DFT results

Formula; Symmetry; Case; Functional; Remark; Result
tetragonal CoMnK2F6; P4/mmm, #123; +2.4% axial strain in the [100] direction; HSE06 hybrid DFT; not the ground state; largest spin moment on one atom 4.173 μB
tetragonal Pb2KBr5; I4/mcm, #140; -; PET-OMat-S (machine-learned potential); -; "shear modulus (Hill average) 7.33 GPa; Young's modulus (Hill average) 18.60 GPa; elastic constant C11 28.06 GPa; elastic constant C12 15.83 GPa; elastic constant C13 6.10 GPa; elastic constant C33 16.65 GPa"
Co2CuAl; P4/mmm; -; DFT (PBEsol); -; "Drude plasma energy (along c) 3.718 eV; resistivity times mean free path, ρλ (mean over directions) 8.148 10⁻¹⁶ Ω m²; resistivity times mean free path, ρλ (in the basal plane) 7.309 10⁻¹⁶ Ω m²; resistivity times mean free path, ρλ (along c) 10.57 10⁻¹⁶ Ω m²"
hexagonal Sn2CuCo; P-6m2, #187; -3% axial strain in the [11-20] direction; PET-MAD-S 1.6 (machine-learned potential); -; "energy relative to the unstrained cell 2.555 meV/atom; uniaxial stress, positive in tension -1.640 GPa"
rhombohedral Ga7P6As; R3m, #160; -; PET-MAD-S 1.6 (machine-learned potential); -; volume 21 Å³/atom
rhombohedral TaLi7O6; R3, #146; +4.5% axial strain in the [0001] direction; DFT-LDA; -; mean transverse strain -1.195 %
zinc-blende gallium antimonide; F-43m, #216; -0.8% axial strain in the [001] direction; DFT (PBE); -; "energy relative to the unstrained cell 0.295 meV/atom; uniaxial stress, positive in tension -0.406 GPa"
GeSi5C6; P3m1; at 2 GPa; r²SCAN+D3(BJ); -; theoretical smallest direct gap 3.557 eV
PdNi3SiGe3; Pm; -; DFT-LDA; -; density of states within about 0.2 eV of the Fermi level 0.311 states/eV per atom
rhombohedral HgCdSeTe; R3m, #160; -; r2SCAN meta-GGA; -; "density 6.690 g/cm³; mean distance to the nearest neighbour 2.721 Å; lattice constant a 4.504 Å; lattice constant c 22.02 Å; mean distance from the Hg site to its 4 nearest neighbours 2.774 Å"
hexagonal TlFe3Te3; P63/m, #176; +1% axial strain in the [0001] direction; HSE06 hybrid DFT; -; magnetic moment 1.1 μB/atom
Mn2IrCoGe2; P-6m2; -; r2SCAN meta-GGA; doubtful: it includes the strain energy of another functional's geometry; formation energy -0.2 eV/atom